## lithium hydroxide chloride (Pmma, No. 51)
r²SCAN+rVV10 results
cell volume per atom: 11.1 Å³/atom